DFT results

* TiNbGe4 (F222): DFT (PBEsol) lowest optical phonon frequency at Γ (imaginary shown as negative) 97.57 1/cm
* phenacite-type Ge3N4: r2SCAN meta-GGA ΔHf -0.16 eV/atom [expt.: Ge3N4 (phase not stated): formation enthalpy = -15.1 kcal/mol (298 K)]
* PtPdTe4 (P21/c), (001) surface, 6.6 Å film: DFT (PBEsol) average nearest-neighbor distance 2.678 angstrom, vertical distance between the film's topmost and bottommost nuclei 5.081 angstrom, minimum atomic pair distance r_min 2.667 angstrom
* (0001) β-Si3N4 surface (P6_3/m), film thickness 4.4 Å: DFT (PBE) surface energy per unit area 2.81 J m-2 [expt.: Si3N4 (phase not stated): mean surface energy = 1.8 J/m² (clean powder surface)]
* CrS2 (I-42d): DFT (PBE) magnetic moment per atom 0.67 μB/atom
* rock-salt SnAs (Fm-3m), Sb substituting for As, 12.5% Sb: RPBE (remark: doubtful) electronic DOS in a window of about ±0.4 eV centered on the Fermi energy 0.415 states/eV per atom
* orthorhombic Cu2GeSe3 (Imm2), (100) surface, 7.9 Å film: DFT (PBEsol) surface energy per unit area 0.36 J m-2
* Co3Al2GeO8 (Imm2), neutral Co vacancy (4-fold site), 28-atom cell: DFT-LDA electronic DOS in a window of about ±0.4 eV centered on the Fermi energy 0.395 states/eV per atom, spin polarisation in the vicinity of the Fermi level 4.85 %, total magnetic moment per cell 0.794 Bohr magnetons, largest atomic spin magnetic moment 2.232 Bohr magnetons
* chalcopyrite CuInS2 (I-42d), (110) surface, 7.8 Å film: PET-OMAD-S+D3(BJ) (machine-learned potential) surface energy per unit area 0.76 J m-2
* ZrSSe (C2/m), freestanding sheet, 1 monolayer: DFT-LDA cleaving energy 0.26 J m-2
* (100) Si3CGe2 surface (Imm2), film thickness 7.2 Å: MS2 surface energy per unit area 1.25 J m-2
* (0001) Cu2Al3 surface (P-3m1), film thickness 15.0 Å: DFT (PBE) (remark: doubtful: it includes the strain energy of another functional's geometry) surface energy per unit area 1.15 J m-2